At the DFT-r2SCAN level, TaMoTiC3 in P3m1, No. 156 shows an atomic volume of 10.6 A^3/atom. According to DFT-PBEsol, SnTi2O in P63/mmc, No. 194 has an atomic volume of 14.3 A^3/atom.